Computed values

formula, space group, system, theory, remark, result, lab value
chalcopyrite CdSnAs2, "I-42d, #122", "point defect P_As, 1 out of 20", HSE06 hybrid DFT, -, computed widest gap near the Fermi level 0.298 eV; computed gap between filled and empty levels 0.298 eV, "undoped CdSnAs2 (chalcopyrite, I-42d): band gap = 0.26 eV"
TaNb4W5, "P4/mmm, #123", "point defect V_W^{×} (site 2 of 3), calculated in a cell of 40 atoms", r2SCAN meta-GGA, -, mean outward shift of the defect site's first shell of neighbours -0.032 Å; largest shift of a host atom 0.035 Å, -
LiGaO2, "R3m, #160", -, r2SCAN meta-GGA, -, static dielectric constant 9.4, LiGaO2 (Pna21): static permittivity = 8.5 (for longitudinal-wave transducer element)
Zr2Pt2AlBi, "Fdd2, #43", "point defect Co_Pt, 1 out of 8", DFT (PBEsol), -, substitution energy 1.79 eV, -
(100)-oriented Rh2O3(II)-type Ga2O3 surface, -, 3.7 Å thick, HISS, -, ionization energy 8.22 eV, -
Ba5Bi3O, "Fmmm, #69", "point defect V_Bi^{×} (site 3 of 3), calculated in a cell of 36 atoms", r2SCAN meta-GGA, -, mean outward shift of the defect site's first shell of neighbours 0.079 Å; largest shift of a host atom 0.236 Å, -
VCoNi2, "P4/mmm, #123", -, DFT (PBEsol), -, volume 10.6 Å³ per atom, -
LiFeO3, "P1, #1", "point defect Co_Fe (site 2 of 2), 1 out of 6", r2SCAN meta-GGA, not the ground state, substitution energy 1.58 eV, -
TiV2N, P4/nmm, -, DFT (PBEsol), -, elastic constant C33 380.4 GPa; elastic constant C44 59.50 GPa; Poisson's ratio (Hill average) 0.330; longitudinal speed of sound in a polycrystal 7.619 km/s; transverse speed of sound in a polycrystal 3.839 km/s; elastic Debye temperature 569.8 K, -
(001)-oriented HfNi4P2 surface, "P42/mnm, #136", 5.3 Å thick, r²SCAN+rVV10, -, density of states within about 0.2 eV of the Fermi level 0.839 states/eV per atom, -
1T-TiS2, -, "point defect Fe_Ti, 1 out of 9", DFT-LDA, "doubtful: the moment doesn't fit the electron count, so bands are partly filled on this k-mesh", net spin moment of the cell 1.673 μB; largest spin moment on one atom 1.566 μB, -
HfRh6Al5, "Cmmm, #65", -, DFT (PBEsol), without LO-TO splitting, highest zone-center phonon 370 cm⁻¹, -
(100)-oriented BaPdP surface, "I41md, #109", 10.9 Å thick, r²SCAN+SOC, -, work function 2.87 eV, -
AgAuS2, "P21/c, #14", "point defect Se_S (3-fold site), with 6.25% selenium", PBE0, -, computed widest gap near the Fermi level 1.854 eV; computed gap between filled and empty levels 1.854 eV, -
(10-10)-oriented PdCu3 surface, "P63/mmc, #194", 9.0 Å thick, r2SCAN meta-GGA, -, work function 4.88 eV, -
Ta2NbW3Mo6, Immm, "(001) surface, 13.4 Å film", r2SCAN meta-GGA, -, computed band gap 0.00 eV, -
BaNiO3, "P63mc, #186", "point defect Ta_Ni, 1 out of 6", SOGGA, doubtful: it includes the strain energy of another functional's geometry, substitution energy -6.05 eV, -
(110)-oriented LaAgZn2 surface, "Fm-3m, #225", 9.7 Å thick, HISS, doubtful: it includes the strain energy of another functional's geometry, surface energy 0.91 J/m², -
HfNb2WC4, Cm, -, PET-OMat-S (machine-learned potential), -, bulk modulus 282 GPa, -
YbCuAs2, P4/nmm, -, r2SCAN meta-GGA, doubtful, density of states within about 0.4 eV of the Fermi level 2.185 states/eV per atom, -
Ca2BeN2, I4/mmm, "(100) surface, 7.0 Å film", DFT (PBEsol), -, computed band gap 0.00 eV, -
(010)-oriented Sc6SiTe5 surface, "C2/m, #12", 18.3 Å thick, DFT (PBEsol), -, computed band gap 0.00 eV, -
WCr5, "C2/m, #12", -, HSE12s, -, density of states within about 0.2 eV of the Fermi level 0.418 states/eV per atom, -
AsP, "P21/m, #11", -, MS1, doubtful: it includes the strain energy of another functional's geometry, formation energy 0.06 eV per atom, -
CsB3H3, Fm-3m, "neutral Cs vacancy, 28-atom cell", r2SCAN meta-GGA, -, net spin moment of the cell 1 μB; largest spin moment on one atom 0.090 μB, -
GaAlSeS, "P-3m1, #164", -, rVV10, -, lowest optical phonon at the zone centre (negative if imaginary) 20.79 cm⁻¹, -
Ga2BP3, "P3m1, #156", "point defect V_Ga^{×} (site 4 of 4), 48 atoms per supercell, pure elements as reference", DFT (PBEsol), doubtful, formation energy 3.12 eV, -
(11-20)-oriented Sc2SbTe surface, "P63/mmc, #194", 6.1 Å thick, DFT (PBEsol), -, surface energy 1.06 J/m², -
(100)-oriented Fe3Al4 surface, "I4/mmm, #139", 4.5 Å thick, HISS, "doubtful: the cells may be in different spin or electronic states, so their differences needn't come from the stated change", density of states within about 0.2 eV of the Fermi level 0.238 states/eV per atom; spin polarisation near the Fermi level 1.05 %; largest spin moment on one atom 3.174 μB, -
(100)-oriented TiPtAu surface, "P4/nmm, #129", 10.1 Å thick, AM05, -, work function 3.92 eV, -
Ba3FeN3, "P63/m, #176", "point defect B_N, 1 out of 12", r2SCAN meta-GGA, doubtful: it includes the strain energy of another functional's geometry, substitution energy 2.89 eV, -
(110)-oriented CaZn surface, "Pm-3m, #221", 10.2 Å thick, HSE06 hybrid DFT, doubtful: it includes the strain energy of another functional's geometry, surface energy 0.68 J/m², -